DFT results

crystal & system & theory & remark & ε(+2/+1) − E_VBM, a-In₃GaZn₂O₈ [eV] & ε(+2/0) − E_VBM, a-In₃GaZn₂O₈ [eV] \\
\hline
Sn on In's site with added H near the interface of amorphous HfO2 on amorphous In3GaZn2O8 & 1.5 Å into the amorphous In3GaZn2O8 from interface 1 & hybrid DFT (HSE06) & one site in one model; one charge is only metastable; this method missed its lab check & 2.74 & 2.49 \\